Calculated properties

the reaction Hf(NH)Cl4* → Hf(HCl)NCl3* on Hf/N-terminated HfN(100) / harmonic transition-state theory on optB88-vdW//rev-vdW-DF2 (remark: the same calculation in rev-vdW-DF2 missed its lab check on barriers; a lower path, on which other bonds change too, may exist; only an estimate, as no saddle converged) / log10(kf/s⁻¹) at 200 °C -23.5 / log10(kf/s⁻¹) at 300 °C -16.8 / log10(kf/s⁻¹) at 400 °C -12.1 / log₁₀ of the backward rate constant kb (s⁻¹) at 300 °C 2.4